## rhombohedral LaGaO3 (R-3c), wavelength: 589
HSE06 with independent particles, at long wavelengths results
independent-particle refractive index n(λ → ∞) from the HSE06 band structure: 2.02
long-wavelength birefringence in the independent-particle approximation with HSE06 bands: 0.041

## CdSiAsP (I212121), wavelength: 1550
HSE06 with independent particles, at long wavelengths results
independent-particle refractive index n(λ → ∞) from the HSE06 band structure: 3.02
long-wavelength birefringence in the independent-particle approximation with HSE06 bands: 0.034